Calculated properties

harmonic transition-state theory on rev-vdW-DF2 gives O elimination from adsorbed RuO(chd), giving Ru(chd)* and O*, on Ru(101̄1) (chd: 1,3-cyclohexadiene) (remark: this method missed its lab check on barriers; an adsorbate's ring lies on the surface, and has nearly left its metal) a log10 of the reverse rate coefficient in s⁻¹ per surface site at 300 °C, for unit coverages of the reacting species of 7.3.
DFT-r2SCAN predicts that an H atom (neighbours Zn at 1.68 Å (which has 4 O), Ga at 1.80 Å (5 O); nearest O at 2.51 and 2.53 Å) at interstitial H (charge -1; as H on metal; nearest metals Zn at 1.7 Å, Ga at 1.8 Å, Zn at 3.1 Å, Zn at 3.2 Å and Ga at 3.2 Å) in amorphous oxide of Ga and Zn in the atomic ratio 1:1 (remark: such values missed their lab check, which had only other elements; a learned potential made the glass; usually not the lowest form at this charge) has a nuclear quadrupole coupling constant C_Q of ²H of 0.046 MHz and a quadrupolar asymmetry of 0.66.